Simulation summary

Q: What does r2SCAN+rVV10 give for Ga2BaTe4 (I422)?
A: The crystallographic density D_x is 5.37 g/cm³, the decomposition energy ΔE_d (compound minus competing phases) is 7 meV atom⁻¹ and the cohesive energy is 3.54 eV/atom.

Q: What does r2SCAN give for Mo2WTi3B4 (Amm2)?
A: The crystallographic density D_x is 8.27 g/cm³, the decomposition energy ΔE_d (compound minus competing phases) is 37 meV atom⁻¹, the cohesive energy is 6.50 eV/atom and the N(E_F) is 0.34 per eV per atom.